Formula	Space group	System	Method	Remark	Result
Nb$_2$W$_2$S$_7$Se	Pm	-1.2% uniaxial strain along [100]	GFN1-xTB (tight binding)	doubtful: this method may have relaxed the cell to another structure than the given one	density of electronic states g(E) within roughly 0.4 eV on either side of the Fermi level 0.528 states/eV per atom; energy relative to the unstrained structure 0.883 meV atom⁻¹; σ (uniaxial, tension positive) -1.687 GPa
HfZrN$_2$	P-6m2	-	revPBE	-	density of electronic states g(E) within roughly 0.4 eV on either side of the Fermi level 0.270 states/eV per atom; ΔE vs. P3m1 order 0.563 meV atom⁻¹
Mn$_2$RuPtSb$_2$	Pmn2$_1$	-	DFT-PBEsol	-	density of electronic states g(E) within roughly 0.4 eV on either side of the Fermi level 0.679 states/eV per atom; spin polarization P close to the Fermi level -4.35 %; maximum local spin moment 3.264 μ_B
Nb2W2Se5Te3	P3m1	+0.5% biaxial strain in the (0001) plane	DFT-PBEsol	-	density of electronic states g(E) within roughly 0.4 eV on either side of the Fermi level 0.416 states/eV per atom
NbCu5	R-3c	-	DFT (LDA)	-	density of electronic states g(E) within roughly 0.4 eV on either side of the Fermi level 0.550 states/eV per atom
WGeSi2O8	P3	-	DFT-r2SCAN	doubtful	density of electronic states g(E) within roughly 0.4 eV on either side of the Fermi level 0.441 states/eV per atom
HfZr$_2$N$_3$	P-3m1	-1.2% uniaxial strain along [11-20]	DFT-PBEsol	-	density of electronic states g(E) within roughly 0.4 eV on either side of the Fermi level 0.319 states/eV per atom; energy relative to the unstrained structure 1.779 meV atom⁻¹; σ (uniaxial, tension positive) -4.065 GPa
ZrTiSe$_2$S$_2$	P3m1	-	DFT (LDA)	-	density of electronic states g(E) within roughly 0.4 eV on either side of the Fermi level 0.248 states/eV per atom